| Compound | Space group | Case | Theory | Result |
|---|---|---|---|---|
| trigonal platinum monoboride (PtB) | P-3m1 | - | DFT-PBEsol | elastic constant C33 459.9 GPa; elastic constant C44 84.96 GPa; Poisson's ratio (Hill average) 0.349; longitudinal speed of sound in a polycrystal 4.691 km/s; transverse speed of sound in a polycrystal 2.259 km/s; elastic Debye temperature 335.8 K |
| tetragonal In2Cu2Co2TiZr | P-4m2 | - | DFT-PBEsol | elastic constant C33 197.5 GPa; elastic constant C44 67.10 GPa; Poisson's ratio (Hill average) 0.351; longitudinal speed of sound in a polycrystal 5.067 km/s; transverse speed of sound in a polycrystal 2.429 km/s; elastic Debye temperature 331.9 K |
| NbPt2Se3Te3 | P3m1 | - | rVV10 | elastic constant C33 39.10 GPa; elastic constant C44 19.63 GPa; Poisson's ratio (Hill average) 0.266 |
| trigonal GaY2Sc3N6 | P3m1 | - | DFT-PBEsol | elastic constant C33 192.1 GPa; elastic constant C44 107.7 GPa; Poisson's ratio (Hill average) 0.355; longitudinal speed of sound in a polycrystal 6.808 km/s; transverse speed of sound in a polycrystal 3.231 km/s; elastic Debye temperature 447.1 K |
| delafossite AgAlO2 | R-3m | at 3 GPa | DFT-r2SCAN | elastic constant C33 541.3 GPa; elastic constant C44 14.31 GPa; Poisson's ratio (Hill average) 0.350 |
| tetragonal Ru3Zr2Hf | P4/mmm | - | DFT-PBEsol | elastic constant C33 369.3 GPa; elastic constant C44 73.19 GPa; Poisson's ratio (Hill average) 0.306; longitudinal speed of sound in a polycrystal 5.436 km/s; transverse speed of sound in a polycrystal 2.876 km/s; elastic Debye temperature 374.0 K |
| IrCo3Al4 | P4/mmm | - | DFT-PBEsol | elastic constant C33 347.1 GPa; elastic constant C44 144.6 GPa; Poisson's ratio (Hill average) 0.258; longitudinal speed of sound in a polycrystal 6.600 km/s; transverse speed of sound in a polycrystal 3.768 km/s; elastic Debye temperature 547.1 K |
| hexagonal ReSTe | P-6m2 | - | r²SCAN+rVV10 | elastic constant C33 50.15 GPa; elastic constant C44 17.21 GPa; Poisson's ratio (Hill average) 0.341 |